Relaxed structures from a DFT study of an O vacancy near the interface of amorphous SiO2 on monolayer MoS2

They can include metastable forms and reference structures, such as a clean host or a free molecule. Learned potentials proposed many of the starting structures, and made any amorphous part.

A reaction's end (H9Mo16O85S32Si41, charge +1), relaxed in r2SCAN+rVV10:
183
Lattice="12.6898 0 0 0 10.9897 0 0 0 22.2049" pbc="T T T"
S 10.176 0.047 1.541
S 0.655 0.052 1.547
S 3.825 0.056 1.542
S 7 0.054 1.543
S 2.243 2.81 1.543
S 5.421 2.805 1.542
S 8.593 2.798 1.542
S 11.764 2.802 1.542
S 7.008 5.546 1.549
S 8.593 8.299 1.55
S 3.83 5.549 1.553
S 10.185 5.544 1.555
S 0.662 5.554 1.552
S 2.254 8.292 1.585
S 5.417 8.294 1.554
S 11.757 8.289 1.554
Mo 0.661 1.886 3.099
Mo 3.831 1.891 3.094
Mo 7.006 1.886 3.1
Mo 10.177 1.881 3.099
Mo 2.246 4.634 3.111
Mo 5.418 4.631 3.104
Mo 8.596 4.625 3.103
Mo 11.766 4.634 3.104
Mo 0.654 7.378 3.117
Mo 3.837 7.372 3.117
Mo 7.013 7.38 3.103
Mo 10.173 7.377 3.109
Mo 2.243 10.138 3.111
Mo 5.413 10.135 3.101
Mo 8.585 10.124 3.1
Mo 11.76 10.125 3.104
S 10.165 0.045 4.644
S 11.766 2.804 4.642
S 0.653 0.06 4.665
S 3.827 0.073 4.651
S 7 0.058 4.658
S 2.248 2.798 4.658
S 5.418 2.799 4.657
S 8.595 2.794 4.66
S 0.655 5.546 4.673
S 3.836 5.541 4.669
S 7.009 5.544 4.658
S 10.174 5.541 4.66
S 2.246 8.301 4.67
S 5.426 8.296 4.653
S 8.587 8.296 4.664
S 11.756 8.296 4.669
H 4.933 9.172 6.74
H 11.715 6.662 7.073
O 10.923 1.396 7.196
O 4.69 9.829 7.406
H 10.861 0.472 7.458
O 10.981 3.963 7.725
O 11.039 6.649 7.761
H 10.28 8.309 7.754
O 9.76 9.13 7.824
O 0.591 2.609 7.887
O 7.298 9.951 8.045
Si 11.642 2.531 8.072
Si 5.78 10.31 8.482
Si 10.892 5.289 8.649
O 5.516 0.907 8.76
O 3.08 1.982 8.816
Si 8.463 9.088 8.777
O 7.995 7.57 9.141
Si 1.528 2.221 9.159
O 9.402 5.355 9.305
Si 4.53 1.907 9.539
O 5.13 3.413 9.562
O 6.612 5.453 9.619
O 11.417 2.251 9.677
O 12.147 5.208 9.691
O 0.909 0.84 9.786
Si 8.083 6.139 9.85
O 5.597 9.529 9.89
O 8.756 9.758 10.219
O 1.365 3.392 10.297
Si 5.31 4.81 10.301
O 1.975 5.877 10.285
Si 12.144 1.052 10.493
O 3.846 7.666 10.515
O 11.204 10.73 10.45
Si 0.736 4.853 10.607
Si 3.426 6.174 10.903
Si 4.582 9.008 11.003
O 9.115 1.217 11.111
O 4.424 1.55 11.113
Si 9.713 10.683 11.087
O 3.448 10.127 11.291
O 8.167 6.047 11.473
O 10.673 5.964 11.937
O 12.451 1.473 12.031
Si 3.747 0.494 12.132
O 5.594 4.524 12.091
O 7.018 2.38 12.204
O 9.293 3.66 12.154
O 0.364 5.071 12.186
Si 8.651 2.187 12.311
Si 9.276 5.277 12.364
O 5.449 8.722 12.352
H 4.882 5.08 12.531
O 0.824 10.092 12.49
O 3.418 5.962 12.562
O 9.77 10.146 12.618
O 2.393 1.178 12.67
O 12.606 7.646 12.65
Si 12.009 6.157 12.827
Si 0.872 0.678 12.898
Si 6.123 3.282 13.163
O 4.775 0.061 13.313
Si 0.79 8.766 13.403
Si 5.79 9.797 13.532
O 7.299 10.342 13.475
O 2.307 8.164 13.563
O 8.953 1.39 13.703
O 4.768 2.715 13.797
Si 8.832 10.743 13.809
O 9.021 5.564 13.92
Si 2.895 6.709 13.955
O 0.497 0.852 14.446
O 6.991 3.896 14.366
O 11.55 6.029 14.381
O 1.714 5.921 14.752
O 4.224 6.802 14.879
O 5.579 9.073 14.945
O 0.199 9.229 14.852
Si 10.058 6.088 15.045
O 9.316 10.154 15.214
Si 4.183 2.817 15.327
O 2.953 3.819 15.267
O 9.45 7.53 15.451
Si 0.373 10.681 15.571
O 3.726 1.363 15.817
Si 4.874 7.933 15.848
Si 1.873 4.807 15.942
Si 6.906 3.681 15.994
O 5.328 3.452 16.289
O 10.106 5.077 16.3
Si 9.278 8.921 16.265
O 7.718 2.348 16.429
O 0.597 3.892 16.389
O 1.745 10.674 16.416
O 11.848 0.126 16.494
O 3.714 8.645 16.718
O 7.546 4.929 16.798
O 5.978 7.333 16.881
Si 2.766 0.79 16.993
O 7.878 9.08 17.085
O 2.424 5.518 17.29
O 10.531 8.939 17.26
Si 9.034 4.931 17.507
O 9.694 1.061 17.569
O 1.967 2.017 17.665
Si 11.253 0.783 17.84
Si 8.511 2.106 17.844
Si 0.685 3.016 17.787
Si 6.717 8.332 17.958
O 3.694 0.016 18.054
O 12.051 2.166 18.126
Si 3.897 9.398 18.154
O 9.166 3.527 18.288
O 9.312 6.154 18.49
O 5.482 9.232 18.553
O 0.014 8.471 18.661
Si 11.199 9.075 18.728
H 7.005 0.831 18.945
Si 2.135 5.259 18.893
O 7.503 1.648 19.016
O 1.03 4.059 18.97
O 11.35 10.676 19.035
O 2.749 8.815 19.118
O 7.471 7.74 19.253
H 3.964 4.084 19.47
O 1.537 6.566 19.589
Si 1.324 8.165 19.587
O 3.506 4.904 19.668
Si 8.962 7.21 19.667
O 10.155 8.32 19.724
O 0.906 8.757 21.022
O 8.899 6.54 21.124
H 8.088 6.114 21.419
H 1.525 8.681 21.761

A reaction's end (H9Mo16O85S32Si41, charge +1), relaxed in r2SCAN+rVV10:
183
Lattice="12.6898 0 0 0 10.9897 0 0 0 22.2049" pbc="T T T"
S 2.409 2.719 1.545
S 5.579 2.713 1.543
S 8.753 2.705 1.535
S 11.928 2.71 1.534
S 0.827 5.463 1.545
S 7.164 5.453 1.545
S 10.343 5.456 1.539
S 5.58 8.202 1.545
S 8.754 8.211 1.544
S 10.339 10.945 1.536
S 0.819 10.953 1.546
S 7.164 10.951 1.539
S 3.994 5.459 1.553
S 2.418 8.201 1.58
S 11.919 8.199 1.551
S 3.989 10.954 1.552
Mo 0.824 1.797 3.098
Mo 3.995 1.805 3.101
Mo 7.168 1.794 3.096
Mo 10.34 1.791 3.091
Mo 2.409 4.545 3.109
Mo 5.58 4.54 3.105
Mo 8.757 4.535 3.093
Mo 11.927 4.544 3.092
Mo 0.817 7.286 3.111
Mo 4.005 7.285 3.116
Mo 7.171 7.29 3.097
Mo 10.333 7.286 3.1
Mo 2.4 10.041 3.112
Mo 5.584 10.033 3.1
Mo 8.75 10.034 3.097
Mo 11.923 10.035 3.1
S 11.925 2.717 4.635
S 10.336 5.451 4.647
S 10.331 10.946 4.639
S 3.994 10.961 4.644
S 2.407 2.712 4.66
S 5.585 2.71 4.659
S 8.758 2.705 4.652
S 0.813 5.455 4.665
S 3.998 5.453 4.669
S 7.174 5.455 4.653
S 2.408 8.205 4.668
S 5.594 8.203 4.661
S 8.748 8.202 4.657
S 11.916 8.202 4.663
S 0.811 10.96 4.664
S 7.167 10.955 4.655
H 4.29 10.204 6.735
H 11.639 6.71 7.007
O 10.844 1.453 7.188
H 10.752 0.532 7.454
O 4.535 9.755 7.558
O 10.977 4.019 7.71
O 11.011 6.71 7.739
H 10.216 8.399 7.698
O 9.692 9.216 7.778
O 0.547 2.61 7.864
O 7.207 9.985 8.032
Si 11.598 2.57 8.06
Si 5.703 10.335 8.5
Si 10.877 5.348 8.629
Si 8.402 9.134 8.741
O 5.48 0.931 8.802
O 3.032 1.973 8.791
Si 1.483 2.231 9.138
O 7.971 7.607 9.085
O 9.39 5.401 9.283
Si 4.481 1.973 9.53
O 5.042 3.484 9.502
O 6.59 5.493 9.574
O 11.378 2.29 9.666
O 12.155 5.286 9.655
O 0.857 0.857 9.776
Si 8.055 6.179 9.815
H 2.948 7.985 9.931
O 5.551 9.476 9.883
O 8.694 9.804 10.182
O 1.326 3.414 10.266
O 2.014 5.869 10.28
Si 5.402 4.771 10.407
O 11.149 10.759 10.43
Si 12.089 1.081 10.482
O 3.66 7.735 10.548
Si 0.719 4.883 10.586
Si 3.444 6.023 11.026
O 9.074 1.236 11.131
O 4.348 1.619 11.106
Si 4.57 9.106 11.061
Si 9.658 10.704 11.075
O 3.415 10.193 11.277
O 8.163 6.136 11.434
O 5.785 4.444 11.948
O 10.641 5.892 11.933
O 12.404 1.498 12.017
Si 3.706 0.574 12.149
O 9.123 3.672 12.158
O 0.354 5.103 12.162
O 6.938 2.194 12.343
Si 8.565 2.164 12.356
Si 9.195 5.29 12.35
O 5.381 8.719 12.385
O 0.748 10.105 12.502
O 3.273 6.053 12.623
O 9.719 10.119 12.59
O 2.33 1.188 12.692
O 12.54 7.65 12.68
Si 11.961 6.142 12.828
Si 0.801 0.695 12.905
Si 6.057 3.326 13.088
O 4.753 0.084 13.287
Si 0.694 8.792 13.444
O 7.276 10.314 13.496
O 2.221 8.236 13.644
Si 5.756 9.823 13.569
O 8.982 1.363 13.723
O 4.676 2.779 13.734
Si 8.82 10.726 13.81
O 8.955 5.612 13.901
Si 2.807 6.769 14.022
O 6.923 3.907 14.33
O 0.405 0.886 14.443
O 11.498 5.994 14.378
O 1.622 5.986 14.815
O 4.142 6.854 14.932
O 0.073 9.278 14.871
Si 10.004 6.076 15.039
O 5.505 9.115 14.975
O 2.847 3.848 15.237
O 9.315 10.135 15.208
Si 4.103 2.869 15.26
O 9.44 7.526 15.477
Si 0.293 10.729 15.587
O 3.64 1.412 15.764
Si 6.821 3.707 15.943
Si 4.81 7.971 15.891
Si 1.808 4.836 15.964
O 5.24 3.488 16.242
O 10.021 5.051 16.284
Si 9.269 8.92 16.278
O 7.631 2.38 16.421
O 0.52 3.95 16.434
O 1.689 10.707 16.39
O 11.799 0.2 16.533
O 7.454 4.959 16.757
O 3.658 8.688 16.763
O 5.928 7.388 16.918
Si 2.705 0.839 16.957
O 7.866 9.094 17.095
O 2.417 5.514 17.306
O 10.526 8.963 17.268
Si 8.931 4.96 17.481
O 9.629 1.131 17.581
O 1.891 2.045 17.648
Si 8.414 2.147 17.839
Si 0.627 3.06 17.82
Si 11.182 0.848 17.873
O 3.647 0.086 18.024
Si 6.684 8.391 17.978
O 11.988 2.223 18.183
Si 3.864 9.475 18.174
O 9.038 3.577 18.306
O 9.217 6.213 18.428
O 5.46 9.323 18.552
O 12.681 8.552 18.72
Si 11.161 9.121 18.749
H 6.869 0.868 18.879
Si 2.118 5.291 18.908
O 7.408 1.653 19
O 1.01 4.092 19.004
O 11.265 10.725 19.057
O 2.732 8.902 19.166
O 7.423 7.804 19.288
H 3.977 4.16 19.464
O 1.527 6.621 19.569
Si 8.916 7.236 19.649
Si 1.313 8.219 19.617
O 3.482 4.947 19.701
O 10.117 8.337 19.724
O 8.891 6.516 21.086
O 0.924 8.759 21.083
H 8.108 6.028 21.359
H 1.584 8.681 21.784

A reaction's end (H9Mo16O85S32Si41, charge +1), relaxed in r2SCAN+rVV10:
183
Lattice="12.6898 0 0 0 10.9897 0 0 0 22.2049" pbc="T T T"
S 3.949 -0.001 1.515
S 5.543 2.747 1.514
S 8.716 2.74 1.512
S 11.888 2.745 1.511
S 2.366 2.753 1.515
S 0.786 5.497 1.521
S 3.953 5.491 1.523
S 7.128 5.488 1.52
S 10.307 5.489 1.519
S 5.541 8.238 1.523
S 8.717 8.245 1.52
S 11.88 8.233 1.527
S 0.78 10.987 1.521
S 7.124 10.987 1.514
S 10.3 10.98 1.512
S 2.378 8.237 1.555
Mo 0.784 1.83 3.072
Mo 3.955 1.834 3.067
Mo 7.129 1.829 3.07
Mo 10.301 1.825 3.069
Mo 2.369 4.578 3.082
Mo 5.54 4.574 3.076
Mo 8.719 4.569 3.071
Mo 11.889 4.577 3.071
Mo 0.778 7.321 3.087
Mo 3.961 7.316 3.086
Mo 7.137 7.322 3.072
Mo 10.296 7.321 3.077
Mo 2.368 10.081 3.085
Mo 5.538 10.078 3.072
Mo 8.709 10.068 3.072
Mo 11.885 10.069 3.076
S 0.776 0.004 4.638
S 3.953 0.015 4.626
S 7.124 0.002 4.629
S 2.37 2.743 4.631
S 5.542 2.743 4.63
S 8.718 2.739 4.63
S 11.888 2.749 4.613
S 0.777 5.489 4.641
S 3.958 5.485 4.64
S 7.134 5.487 4.628
S 10.298 5.484 4.625
S 2.37 8.242 4.641
S 5.551 8.238 4.62
S 8.711 8.238 4.634
S 11.879 8.237 4.64
S 10.29 10.979 4.616
H 4.956 8.983 6.69
H 11.639 6.651 6.977
O 10.906 1.399 7.187
O 4.661 9.58 7.391
H 10.839 0.476 7.453
O 10.963 3.972 7.682
O 11.023 6.66 7.72
H 10.282 8.353 7.717
O 9.766 9.173 7.803
O 0.568 2.638 7.87
O 7.266 9.921 7.995
Si 11.621 2.544 8.052
Si 5.728 10.173 8.432
Si 10.865 5.299 8.601
O 5.38 0.755 8.668
Si 8.458 9.11 8.741
O 3.054 2.047 8.788
Si 1.503 2.266 9.146
O 8.001 7.585 9.086
O 9.386 5.356 9.264
O 5.277 3.258 9.437
Si 4.503 1.823 9.473
O 6.64 5.426 9.514
O 11.4 2.281 9.663
O 12.082 5.219 9.681
O 0.893 0.883 9.777
Si 8.087 6.162 9.801
O 5.599 9.428 9.868
O 8.731 9.794 10.178
O 1.348 3.454 10.274
Si 5.623 4.516 10.328
O 1.833 5.976 10.342
H 4.162 5.229 10.367
O 11.175 10.761 10.433
Si 12.121 1.078 10.482
Si 0.641 4.866 10.625
O 3.917 7.586 10.629
Si 4.635 8.977 11.048
O 9.087 1.235 11.13
O 4.384 1.506 11.051
Si 3.183 6.281 11.116
Si 9.683 10.704 11.075
O 3.472 10.071 11.306
O 8.133 6.098 11.419
O 5.768 4.402 11.912
O 10.606 5.953 11.949
O 12.437 1.488 12.019
Si 3.738 0.472 12.117
O 9.141 3.681 12.15
O 0.271 5.042 12.204
O 6.965 2.201 12.351
Si 8.598 2.167 12.36
Si 9.183 5.298 12.357
O 5.52 8.754 12.383
O 0.747 10.082 12.504
O 2.368 1.133 12.638
O 9.741 10.13 12.594
O 3.172 5.987 12.681
O 12.562 7.62 12.711
Si 0.839 0.672 12.893
Si 11.929 6.139 12.857
Si 6.054 3.301 13.101
O 4.779 0.088 13.3
Si 0.699 8.783 13.461
O 7.312 10.384 13.547
Si 5.806 9.842 13.567
O 9.043 1.389 13.726
O 4.661 2.78 13.724
O 2.226 8.227 13.678
Si 8.864 10.75 13.825
O 8.92 5.611 13.904
Si 2.796 6.765 14.09
O 6.901 3.915 14.333
O 0.472 0.877 14.439
O 11.461 5.99 14.402
O 1.619 6.015 14.919
O 4.17 6.854 14.934
O 0.073 9.281 14.881
O 5.548 9.122 14.973
Si 9.963 6.074 15.052
O 2.843 3.86 15.238
O 9.366 10.145 15.213
Si 4.079 2.854 15.252
O 9.402 7.526 15.481
Si 0.296 10.735 15.589
O 3.591 1.404 15.749
Si 6.805 3.689 15.948
Si 4.848 7.984 15.882
Si 1.823 4.826 16.024
O 5.228 3.442 16.239
O 9.977 5.041 16.288
Si 9.283 8.928 16.278
O 7.639 2.37 16.405
O 1.661 10.7 16.444
O 11.78 0.234 16.498
O 0.527 3.95 16.483
O 3.686 8.697 16.747
O 7.418 4.941 16.775
O 5.96 7.404 16.918
Si 2.692 0.837 16.974
O 7.89 9.128 17.104
O 10.556 8.939 17.25
O 2.464 5.455 17.374
Si 8.897 4.945 17.494
O 9.623 1.117 17.603
O 1.897 2.046 17.684
Si 8.4 2.13 17.837
Si 11.183 0.84 17.868
Si 0.627 3.052 17.863
O 3.66 0.089 18.021
Si 6.707 8.413 17.978
O 11.986 2.211 18.204
Si 3.881 9.478 18.163
O 9.012 3.561 18.315
O 9.193 6.198 18.437
O 5.476 9.34 18.547
O 0.016 8.521 18.696
Si 11.19 9.097 18.731
H 6.84 0.843 18.848
O 7.373 1.631 18.976
Si 2.129 5.258 18.974
O 11.295 10.7 19.033
O 1 4.077 19.057
O 2.752 8.888 19.148
O 7.441 7.831 19.292
H 3.914 4.064 19.635
O 1.554 6.613 19.598
Si 1.334 8.211 19.608
Si 8.924 7.239 19.651
O 10.144 8.318 19.708
O 3.467 4.897 19.802
O 8.893 6.529 21.092
O 0.927 8.786 21.055
H 8.102 6.061 21.376
H 1.573 8.716 21.77

A reaction's end (H9Mo16O85S32Si41, charge +1), relaxed in r2SCAN+rVV10:
183
Lattice="12.6898 0 0 0 10.9897 0 0 0 22.2049" pbc="T T T"
S 10.229 0.047 1.522
S 0.71 0.053 1.53
S 3.878 0.056 1.527
S 7.051 0.054 1.526
S 2.296 2.811 1.528
S 5.473 2.806 1.528
S 8.645 2.798 1.526
S 11.817 2.802 1.523
S 3.883 5.549 1.541
S 7.058 5.545 1.538
S 10.236 5.544 1.536
S 0.716 5.553 1.536
S 5.47 8.293 1.54
S 8.645 8.297 1.532
S 11.811 8.287 1.537
S 2.311 8.29 1.572
Mo 0.714 1.886 3.083
Mo 3.884 1.891 3.079
Mo 7.059 1.885 3.084
Mo 10.231 1.881 3.081
Mo 2.299 4.634 3.097
Mo 5.469 4.63 3.093
Mo 8.649 4.625 3.088
Mo 11.818 4.633 3.086
Mo 0.708 7.377 3.101
Mo 3.891 7.372 3.105
Mo 7.065 7.38 3.09
Mo 10.226 7.376 3.091
Mo 2.296 10.137 3.096
Mo 5.466 10.135 3.087
Mo 8.638 10.123 3.082
Mo 11.814 10.124 3.085
S 10.219 0.043 4.624
S 0.704 0.06 4.648
S 3.878 0.073 4.635
S 7.055 0.057 4.642
S 2.298 2.797 4.644
S 5.471 2.797 4.644
S 8.649 2.793 4.644
S 11.819 2.804 4.624
S 7.063 5.543 4.646
S 10.228 5.541 4.642
S 5.48 8.298 4.641
S 8.642 8.296 4.647
S 0.706 5.545 4.657
S 3.887 5.54 4.657
S 2.298 8.302 4.656
S 11.809 8.296 4.651
H 4.948 9.197 6.711
H 11.814 6.736 7.051
O 10.892 1.423 7.178
H 10.849 0.493 7.423
O 4.697 9.847 7.38
O 11.018 3.983 7.695
O 11.107 6.681 7.706
H 10.282 8.316 7.711
O 9.743 9.125 7.778
O 0.59 2.594 7.864
O 7.298 9.984 8.034
Si 11.645 2.536 8.057
Si 5.772 10.322 8.475
H 6.517 5.055 8.594
Si 10.982 5.322 8.594
Si 8.458 9.106 8.743
O 5.513 0.919 8.755
O 3.069 1.974 8.783
Si 1.521 2.212 9.143
O 7.949 7.568 9.063
O 9.471 5.407 9.233
Si 4.509 1.913 9.523
O 5.104 3.438 9.521
O 6.675 5.341 9.51
O 12.212 5.251 9.647
O 11.41 2.259 9.659
O 0.892 0.834 9.765
Si 8.189 6.183 9.805
O 5.596 9.512 9.863
O 8.776 9.704 10.204
O 1.358 3.383 10.277
O 2.049 5.845 10.284
O 11.185 10.737 10.431
Si 12.132 1.055 10.482
Si 5.275 4.685 10.53
Si 0.781 4.864 10.596
O 3.947 7.604 10.577
Si 3.451 6.145 11.033
Si 4.627 8.99 11.024
O 9.078 1.177 11.126
O 4.383 1.556 11.091
Si 9.704 10.658 11.089
O 3.479 10.098 11.302
O 8.145 6.052 11.396
O 10.629 5.886 11.911
O 12.447 1.474 12.014
O 5.878 4.405 11.985
Si 3.751 0.484 12.131
O 9.147 3.634 12.132
O 0.348 5.077 12.157
Si 9.209 5.244 12.348
O 6.979 2.148 12.382
Si 8.605 2.118 12.359
O 5.533 8.763 12.352
O 0.756 10.075 12.497
O 3.248 5.995 12.635
O 9.768 10.09 12.607
O 2.377 1.13 12.663
O 12.53 7.629 12.688
Si 11.962 6.121 12.813
Si 0.848 0.66 12.896
Si 6.108 3.273 13.144
O 4.803 0.088 13.301
Si 0.707 8.765 13.441
O 7.335 10.356 13.549
Si 5.819 9.83 13.553
O 9.078 1.355 13.723
O 2.224 8.2 13.653
O 4.702 2.776 13.755
Si 8.886 10.718 13.832
O 8.94 5.593 13.882
Si 2.82 6.736 14.023
O 0.466 0.862 14.439
O 6.975 3.843 14.384
O 11.484 5.944 14.355
O 1.641 5.967 14.849
O 4.167 6.836 14.919
O 0.089 9.26 14.869
Si 9.998 6.048 15.026
O 5.553 9.099 14.952
O 9.392 10.122 15.222
Si 4.117 2.837 15.28
O 2.88 3.836 15.272
O 9.449 7.503 15.458
Si 0.314 10.71 15.582
O 3.637 1.379 15.762
Si 4.848 7.961 15.859
Si 6.845 3.645 15.998
Si 1.833 4.82 15.995
O 5.263 3.422 16.276
O 10.01 5.019 16.265
Si 9.308 8.895 16.273
O 1.686 10.684 16.427
O 11.802 0.195 16.505
O 7.66 2.324 16.479
O 0.547 3.926 16.461
O 3.698 8.681 16.736
O 7.463 4.904 16.813
O 5.964 7.372 16.891
Si 2.719 0.811 16.971
O 7.906 9.081 17.083
O 2.436 5.494 17.343
O 10.569 8.908 17.259
Si 8.957 4.921 17.496
O 9.658 1.075 17.643
O 1.928 2.027 17.674
Si 0.656 3.032 17.843
Si 11.224 0.805 17.879
Si 8.458 2.11 17.892
O 3.671 0.057 18.03
Si 6.717 8.371 17.954
O 12.023 2.182 18.198
Si 3.899 9.446 18.157
O 9.101 3.543 18.322
O 9.261 6.176 18.436
O 5.494 9.298 18.539
O 0.033 8.464 18.69
Si 11.215 9.063 18.734
Si 2.147 5.252 18.944
H 6.916 0.863 18.969
O 1.027 4.063 19.034
O 11.349 10.663 19.041
O 7.459 1.648 19.073
O 2.772 8.85 19.144
O 7.46 7.78 19.262
H 3.993 4.089 19.467
O 1.58 6.581 19.632
Si 8.947 7.215 19.641
Si 1.353 8.179 19.607
O 3.512 4.878 19.724
O 10.16 8.302 19.718
O 0.934 8.779 21.043
O 8.892 6.514 21.088
H 8.087 6.057 21.352
H 1.58 8.738 21.759

A reaction's end (H9Mo16O85S32Si41, charge +1), relaxed in HSE06+D3(BJ):
183
Lattice="12.6898 0 0 0 10.9897 0 0 0 22.2049" pbc="T T T"
S 0.775 0.035 1.545
S 3.943 0.038 1.541
S 7.117 0.035 1.538
S 10.294 0.028 1.536
S 2.36 2.79 1.541
S 5.536 2.785 1.54
S 8.71 2.778 1.536
S 11.882 2.782 1.535
S 0.78 5.533 1.544
S 3.947 5.527 1.549
S 7.121 5.524 1.546
S 10.3 5.526 1.542
S 5.535 8.275 1.547
S 8.71 8.282 1.543
S 11.874 8.271 1.548
S 2.372 8.275 1.579
Mo 0.778 1.867 3.077
Mo 3.949 1.871 3.074
Mo 7.123 1.867 3.076
Mo 10.294 1.862 3.073
Mo 2.363 4.615 3.087
Mo 5.534 4.612 3.082
Mo 8.713 4.606 3.076
Mo 11.883 4.614 3.074
Mo 0.771 7.358 3.088
Mo 3.954 7.352 3.09
Mo 7.131 7.36 3.076
Mo 10.29 7.358 3.08
Mo 2.361 10.118 3.089
Mo 5.532 10.116 3.077
Mo 8.703 10.105 3.075
Mo 11.879 10.106 3.079
S 0.77 0.041 4.621
S 7.12 0.038 4.613
S 10.285 0.026 4.598
S 3.946 0.052 4.611
S 2.363 2.78 4.617
S 5.536 2.779 4.616
S 8.712 2.776 4.614
S 11.881 2.787 4.597
S 0.769 5.526 4.624
S 3.951 5.522 4.626
S 7.129 5.525 4.613
S 10.292 5.522 4.608
S 2.362 8.279 4.623
S 5.545 8.275 4.603
S 8.705 8.275 4.615
S 11.873 8.274 4.62
H 4.947 8.998 6.651
H 11.664 6.656 6.982
O 10.882 1.429 7.164
H 10.835 0.501 7.4
O 4.639 9.574 7.36
O 10.962 3.984 7.691
O 11.04 6.666 7.713
H 10.237 8.303 7.711
O 9.715 9.119 7.782
O 0.555 2.633 7.853
Si 11.611 2.551 8.04
O 7.231 9.897 7.983
Si 5.696 10.167 8.407
O 5.355 0.75 8.64
Si 10.871 5.313 8.599
Si 8.422 9.093 8.734
O 3.038 2.052 8.782
Si 1.485 2.263 9.129
O 7.96 7.582 9.127
O 9.391 5.383 9.256
Si 4.484 1.808 9.461
O 5.262 3.239 9.457
O 6.65 5.387 9.531
O 11.394 2.267 9.644
O 0.879 0.876 9.749
O 12.088 5.237 9.675
Si 8.083 6.151 9.814
O 5.553 9.428 9.839
O 8.716 9.815 10.145
O 1.323 3.446 10.255
Si 5.625 4.491 10.344
O 1.854 5.952 10.338
H 4.173 5.212 10.372
O 11.159 10.76 10.428
Si 12.114 1.067 10.464
Si 0.642 4.866 10.614
O 3.939 7.555 10.65
O 4.361 1.458 11.029
Si 4.634 8.961 11.043
O 9.075 1.233 11.131
Si 3.193 6.256 11.124
Si 9.664 10.704 11.059
O 3.458 10.03 11.325
O 8.136 6.067 11.428
O 5.76 4.381 11.925
O 12.444 1.466 11.998
O 10.604 5.936 11.951
Si 3.726 0.44 12.11
O 9.16 3.665 12.171
O 0.271 5.046 12.189
O 6.979 2.207 12.382
Si 8.607 2.157 12.371
Si 9.19 5.28 12.368
O 5.556 8.766 12.354
O 0.747 10.059 12.506
O 2.363 1.103 12.637
O 9.707 10.11 12.568
O 3.166 5.959 12.683
O 12.536 7.616 12.715
Si 0.833 0.649 12.882
Si 11.926 6.128 12.852
Si 6.065 3.302 13.127
O 4.777 0.076 13.286
Si 0.692 8.764 13.461
Si 5.807 9.839 13.555
O 7.306 10.388 13.573
O 9.061 1.366 13.722
O 2.203 8.182 13.677
O 4.683 2.772 13.757
Si 8.865 10.732 13.816
O 8.934 5.6 13.912
Si 2.788 6.732 14.092
O 0.448 0.862 14.419
O 6.905 3.931 14.352
O 11.469 5.965 14.395
O 1.633 5.973 14.934
O 4.166 6.837 14.919
O 5.524 9.106 14.945
O 0.084 9.271 14.881
Si 9.98 6.06 15.054
O 9.384 10.117 15.192
Si 4.111 2.846 15.285
O 2.863 3.831 15.271
O 9.43 7.512 15.479
Si 0.314 10.726 15.576
O 3.648 1.397 15.795
Si 4.845 7.967 15.86
Si 6.825 3.694 15.964
Si 1.838 4.795 16.046
O 5.253 3.451 16.263
O 9.997 5.041 16.298
Si 9.294 8.914 16.267
O 7.655 2.37 16.404
O 1.698 10.698 16.391
O 11.822 0.212 16.517
O 0.548 3.915 16.504
O 3.69 8.668 16.738
O 7.447 4.933 16.797
O 5.968 7.389 16.88
Si 2.716 0.811 16.98
O 7.892 9.108 17.074
O 10.55 8.932 17.256
O 2.468 5.43 17.393
Si 8.928 4.928 17.509
O 9.65 1.109 17.572
O 1.908 2.003 17.697
Si 8.428 2.113 17.823
Si 11.2 0.822 17.869
Si 0.649 3.016 17.881
Si 6.713 8.389 17.946
O 3.652 0.04 18.035
O 12.006 2.184 18.22
Si 3.883 9.433 18.158
O 9.045 3.536 18.309
O 9.227 6.153 18.479
O 5.479 9.299 18.53
O 0.01 8.516 18.716
Si 11.184 9.085 18.735
H 6.875 0.821 18.832
O 7.413 1.601 18.965
Si 2.129 5.238 18.989
O 11.283 10.687 19.037
O 1.029 4.035 19.075
O 2.756 8.831 19.135
O 7.452 7.8 19.249
O 1.519 6.583 19.595
Si 1.331 8.184 19.613
H 3.925 4.084 19.678
Si 8.925 7.223 19.656
O 10.139 8.305 19.707
O 3.469 4.911 19.825
O 8.862 6.555 21.111
O 0.963 8.76 21.064
H 8.066 6.103 21.397
H 1.608 8.664 21.773
